DFT results

Within GGA-PBEsol, Co6Pd (I4/mmm) is found to have a lowest optical phonon at the zone centre (negative if imaginary) of 95.86 cm⁻¹.

Within GGA-PBEsol, Sb substituting for V in CV2 (P-3m1) (1 in 18) is found to have a density of states within about 0.4 eV of the Fermi level of 0.562 states/eV per atom.

Within r²SCAN, the (110) surface of Mg4Ag5Zn (P4/mmm) (9.2 Å film) (remark: doubtful) is found to have a density of states within about 0.2 eV of the Fermi level of 0.343 states/eV per atom.

A (001) slab of HfPtPd2 (Cmcm) (6.9 Å film) was studied in HSE, where its computed band gap equals 0.00 eV.

Within r²SCAN+rVV10, Ni3GaTe2 (P6_3/mmc) is found to have a density of states within about 0.4 eV of the Fermi level of 0.577 states/eV per atom.

A (11-20) slab of SrCaNI (R-3m) (9.6 Å film) was studied in HISS, where its electron affinity equals 1.93 eV.

A (10-10) slab of Mg3Y3Ir2Au (P-62m) (12.7 Å film) was studied in r²SCAN, where its surface energy equals 1.24 J/m².

SrMg2P2O8 (P-3) was studied in HSE, where its computed smallest direct gap equals 6.681 eV.

Within rVV10, the point defect Ta_Zr in ZrMoS2Te2 (Cm) (25% Ta) is found to have a density of states within about 0.4 eV of the Fermi level of 0.656 states/eV per atom.

The point defect Al_i⁰ in In4Al3P7 (R3m) (42-atom cell, from the pure elements) was studied in GGA-PBEsol, where its formation energy equals 2.76 eV.

Within HSE, the point defect Sn_Te in stannite-type Cu2CdGeTe4 (1 in 16) (remark: doubtful: it includes the strain energy of another functional's geometry) is found to have a substitution energy of 2.10 eV.

Within HSE, the point defect H_O (4-fold site) in wolframite-type indium vanadate (P2/c) (1 in 32) is found to have a net spin moment of the cell of 1 μB and a largest spin moment on one atom of 0.782 μB.

Within HSE, O substituting for N (next to 4 Sc and 2 Zr) in Sc3ZrN4 (Cmmm) (1 in 16) is found to have a density of states within about 0.4 eV of the Fermi level of 0.150 states/eV per atom.

Within GGA-PBEsol, Rb2Li2STe (P4mm) is found to have a lattice constant a of 4.624 Å, a lattice constant c of 7.608 Å, a density of 3.516 g/cm³, a mean distance to the nearest neighbour of 2.912 Å and a mean distance from S to its 4 nearest neighbours of 2.627 Å.

Within BLYP, the point defect H_i⁰ in Cs3H2Br (P-3m1) (24-atom cell, from the pure elements) (remark: doubtful: it includes the strain energy of another functional's geometry) is found to have a formation energy of 1.19 eV.

Within r²SCAN, ZrRhAs (P-62m) (remark: without LO-TO splitting) is found to have a highest zone-center phonon of 254 cm⁻¹.

A (111) film of AuGa2 (about 10 Å thick) was studied in LDA (remark: doubtful), where its work function equals 4.49 eV.

Within GGA-PBEsol, the (101) surface of Sr5AgZn4 (P4/mmm) (11.2 Å film) is found to have a density of states within about 0.2 eV of the Fermi level of 0.727 states/eV per atom.

A (010) slab of AgBi2O3F (P2_1/m) (8.9 Å film) was studied in HSE, where its mean distance to the nearest neighbour equals 2.140 Å, its distance between the film's outermost nuclei equals 7.921 Å and its shortest distance between two atoms equals 2.051 Å.

A film with its surfaces parallel to the (001) planes of TaNb11 (about 15 Å thick, with Cr for the outermost Nb) was studied in r²SCAN (remark: doubtful), where its work function equals 3.83 eV.

Vanadium on the Pb site (site 1 of 2) in NaIrPb2O6 (R3) (1 in 6) was studied in r²SCAN+SOC, where its substitution energy equals -4.45 eV.

Within TASK, Sn2PtS6 (R-3) is found to have a hole mass (harmonic mean over directions) of 1.089 m_e.

Within r²SCAN, LiAgGa2S4 (I-4) is found to have a bulk modulus of 57 GPa.

The point defect Pb_As in BaRu2AsP (I4mm) (1 in 5) was studied in r²SCAN, where its density of states within about 0.4 eV of the Fermi level equals 0.381 states/eV per atom.